First-principles data

TiAl2 (Cmmm), (010) surface, 18.1 Å film by MACE-MPA-0 (machine-learned potential) -> surface energy σ 1.68 J m⁻²
orthorhombic ordered Ga0.5Al0.5P(100) surface (Pmn21, orthorhombic), film thickness 5.8 Å by GGA-PBEsol -> surface energy σ 0.90 J m⁻²
orthorhombic PtPdSi2(100) surface (Pmn21, orthorhombic), film thickness 7.1 Å by GGA-PBEsol (remark: doubtful: it includes the strain energy of another functional's geometry) -> surface energy σ 1.63 J m⁻²
tetragonal BaCo2As2(101) surface (I4/mmm, tetragonal), film thickness 11.1 Å by SevenNet-0 (machine-learned potential) -> surface energy σ 0.67 J m⁻²
orthorhombic ordered NiGe0.5Si0.5(010) surface (Pmc21, orthorhombic), film thickness 16.9 Å by GGA-PBE (remark: doubtful: it includes the strain energy of another functional's geometry) -> surface energy σ 1.92 J m⁻²
body-centered cubic lithium metal(110) surface, film thickness 7.3 Å by SevenNet-0 (machine-learned potential) -> surface energy σ 0.26 J m⁻²
orthorhombic PtPdZn2(010) surface (Cmcm, orthorhombic), film thickness 8.1 Å by GGA-PBE (remark: doubtful: it includes the strain energy of another functional's geometry) -> surface energy σ 1.33 J m⁻²
Pd4ZnAl (Pmn21), (100) surface, 4.1 Å film by GGA-PBEsol -> surface energy σ 1.74 J m⁻²
hexagonal gallium phosphide(11-20) surface, film thickness 3.8 Å by optB88-vdW (remark: doubtful: it includes the strain energy of another functional's geometry) -> surface energy σ 0.74 J m⁻²; vs observed: GaP (F-43m): surface energy 2 J/m² (single crystal, (111) face, indentation bend fracture)
trigonal Cd2Hg2SeTe3(11-20) surface (P3m1, trigonal), film thickness 6.8 Å by PET-OMat-S (machine-learned potential) -> surface energy σ 0.13 J m⁻²
ScPdZnAl (F-43m), (110) surface, 9.0 Å film by GGA-PBEsol (remark: doubtful: it includes the strain energy of another functional's geometry) -> surface energy σ 1.44 J m⁻²
eta-AuSn4(001) surface (Ccce, orthorhombic), film thickness 13.0 Å by RPBE (remark: doubtful: it includes the strain energy of another functional's geometry) -> surface energy σ 0.32 J m⁻²
trigonal ScAl3O6(10-10) surface (P-3m1, trigonal), film thickness 5.4 Å by GGA-PBEsol (remark: doubtful: it includes the strain energy of another functional's geometry) -> surface energy σ 1.32 J m⁻²
hcp cobalt(0001) surface (P63/mmc, hexagonal), film thickness 10.1 Å by r²SCAN -> surface energy σ 2.28 J m⁻²; vs observed: Co (β (HCP), P63/mmc): mean surface energy 2.1 J/m²
monoclinic AgAl6(100) surface (C2/m, monoclinic), film thickness 13.0 Å by EAM (force field) -> surface energy σ 1.10 J m⁻²
orthorhombic TiSi (titanium monosilicide) (Cmmm, orthorhombic), (010) surface, film thickness 4.1 Å by MACE-MPA-0 (machine-learned potential) -> surface energy σ 1.19 J m⁻²
trigonal B2NP(11-20) surface (P3m1, trigonal), film thickness 7.2 Å by r²SCAN (remark: doubtful: it includes the strain energy of another functional's geometry) -> surface energy σ -0.01 J m⁻²
orthorhombic TaNbAsP(100) surface (Imm2, orthorhombic), film thickness 8.4 Å by GGA-PBE (remark: doubtful: it includes the strain energy of another functional's geometry) -> surface energy σ 2.41 J m⁻²
tetragonal RuCoAl2(110) surface (P4/mmm, tetragonal), film thickness 8.2 Å by GGA-PBE (remark: doubtful: it includes the strain energy of another functional's geometry) -> surface energy σ 2.19 J m⁻²
Ga2NP (R3m), (11-20) surface, 5.3 Å film by r²SCAN -> surface energy σ 0.81 J m⁻²
SnGeO4 (P-421m), (001) surface, 6.1 Å film by PBE+D3(BJ) (remark: doubtful: it includes the strain energy of another functional's geometry) -> surface energy σ 1.22 J m⁻²
thallium indium disulfide-II(11-20) surface (R-3m, rhombohedral), film thickness 5.8 Å by LDA (remark: doubtful: it includes the strain energy of another functional's geometry) -> surface energy σ 0.60 J m⁻²
Ta2O5 (Cmmm), (010) surface, 6.5 Å film by GGA-PBE -> surface energy σ 0.70 J m⁻²
gamma-tellurium dioxide(001) surface, film thickness 17.6 Å by WC (remark: doubtful: it includes the strain energy of another functional's geometry) -> surface energy σ 0.56 J m⁻²
tetragonal ordered Ge0.5Si0.5O2(100) surface (P-421m, tetragonal), film thickness 6.5 Å by PET-OMat-S (machine-learned potential) -> surface energy σ 0.87 J m⁻²
orthorhombic IrSbS(110) surface (Pmn21, orthorhombic), film thickness 12.1 Å by PET-OMat-S (machine-learned potential) -> surface energy σ 0.91 J m⁻²
monoclinic ordered In0.8Ga0.2Te(100) surface (C2/m, monoclinic), film thickness 12.4 Å by r²SCAN (remark: doubtful: it includes the strain energy of another functional's geometry) -> surface energy σ 0.29 J m⁻²
trigonal MgCdAsCl(11-20) surface (P3m1, trigonal), film thickness 4.4 Å by PBEsol+D3 (remark: doubtful: it includes the strain energy of another functional's geometry) -> surface energy σ 0.40 J m⁻²
LiFeSSe (P3m1), (11-20) surface, 3.5 Å film by r²SCAN (remark: doubtful) -> surface energy σ 0.14 J m⁻²
tetragonal CaCo2As2(101) surface (I4/mmm, tetragonal), film thickness 3.7 Å by r²SCAN (remark: doubtful: it includes the strain energy of another functional's geometry) -> surface energy σ 1.08 J m⁻²
rhombohedral ordered MnS0.5Te0.5(11-20) surface (R3m, rhombohedral), film thickness 8.3 Å by GGA-PBEsol (remark: doubtful: it includes the strain energy of another functional's geometry) -> surface energy σ 0.43 J m⁻²
fcc copper(001) surface, film thickness 10.7 Å by MEAM (force field) -> surface energy σ 1.37 J m⁻²; vs observed: Cu (Fm-3m): mean surface energy 1.7 J/m² (solid-vapor)